DFT results

| compound | space group | system | method | ΔE_ads of undissociated CO2 at the RPBE level [eV] |
|---|---|---|---|---|
| Ba2Pd3PtTl2In2 (11-2) | Pm, No. 6 | - | RPBE | -0.49 |
| Na2PdPtIn (0001) | P3m1, No. 156 | - | RPBE | -0.95 |
| LaMo6Se6S2 (11-20) | R-3, No. 148 | - | RPBE | -0.17 |
| NaNi30Zn20InGe4 (001) | C2/m, No. 12 | - | RPBE | -0.11 |
| LaNi2As2 (112) | P4/nmm, No. 129 | - | RPBE | -0.69 |
| NaNi34Zn23GaGe5 | Cmmm | (001) surface | RPBE | -0.83 |
| FeAlCrO4 | Imma | (110) surface | RPBE | -0.11 |
| Eu2Pd6Si | R-3m | (10-11) surface | RPBE | -0.50 |